Formula & Space group & Theory & Remark & Result \\
\hline
ScNiCu$_{2}$ & I4/mmm & r²SCAN & - & partial DOS of Sc 3d states at E$_{F}$ per eV and Sc atom 0.41; partial DOS of Ni 3d states at E$_{F}$ per eV and Ni atom 0.23; partial DOS of Cu 3d states at E$_{F}$ per eV and Cu atom 0.11 \\
Ruddlesden-Popper SrSm$_{2}$Al$_{2}$O$_{7}$ & - & r²SCAN shifted to the HSE06 gap & 4f levels left out & absorption threshold for vertical transitions at α = 1 μm⁻¹ 6.30 eV; calculated offset of the absorption onset above the band gap 1.24 eV; absorption threshold for vertical transitions at α = 10 μm⁻¹ 7.03 eV; linear absorption coefficient (direct transitions, 589 nm) 0.00 per μm; theoretical maximum power conversion efficiency of a 0.5 μm thick solar cell from direct absorption 0.0 % \\
Hg$_{2}$P$_{2}$Se$_{6}$ & C2/c & r²SCAN+rVV10 & - & valence-band hole effective mass at an angle of 2° to the reciprocal axis a* 0.88 m_0; hole effective mass along the b axis 1.4 m_0; hole band mass in a direction inclined at 2° to [001] 1.8 m_0 \\
K$_{3}$CeSb$_{2}$Te$_{6}$ & C2/m & HSE06 & - & calculated E$_{g}$ (direct) 2.15 eV \\